DFT results

SmCrS₃ (samarium chromium sulfide) (Pnma, #62), (100) face, outermost layer S, subsurface Sm | r²SCAN | surface energy: 0.73 J/m2
LuMoO₄ (lutetium molybdenum oxide) (C2/c, #15), (110) face, outermost layer LuO, subsurface O | r2SCAN+U | surface energy: 1.21 J/m2
intermetallic UMn₂(100) slab (Fd3̄m, #227), outermost layer a half layer of Mn, subsurface U | r²SCAN | surface energy: 1.78 J/m2
intermetallic LaZnIn₅(112) slab (P4/mmm, #123), outermost layer 2 In, subsurface LaZnIn | r²SCAN | surface energy: 0.58 J/m2
SmAgSi (samarium silver silicide) (P6̄2m, #189), (101̄0) face, outermost layer a half layer of SmAgSi, subsurface Ag | r²SCAN | surface energy: 1.41 J/m2
intermetallic TaIr(001) slab (Pmma, #51), outermost layer Ir, subsurface 2 Ta | r²SCAN | surface energy: 2.63 J/m2
NiNb3S6 (P6322), (0001) surface, ending in half a plane of Ni over 3 S | r²SCAN | surface energy: 0.54 J/m2
Zn₄InGaO₇ (zinc indium gallium oxide) (P6₃/mmc, #194), (112̄0) face, outermost layer Zn₄InGaO₇, subsurface Zn₄InGaO₇ | r²SCAN | surface energy: 1.18 J/m2